the RPA on formation and cohesion (on r2SCAN's orbitals) gives monoclinic BaSn3S4 (No. 6) (remark: from white Sn) an energy of formation from the elements within the RPA of -1.00 eV per atom.
AMSET (on r2SCAN's bands) predicts that monoclinic Cd2SbAs2Cl (No. 15) has a μn in the cell of 70.1 cm²/Vs and a hole drift mobility in the PV cell of 40.0 cm²/Vs.
an optimally tuned hybrid with spin-orbit coupling predicts that tetragonal Al2SiTe (No. 122) has a calculated VBM–CBM gap of 1.56 eV.
r²SCAN gives rhombohedral CuGePSe (No. 160) a shear modulus G of 35 GPa and a Young's modulus of 91 GPa.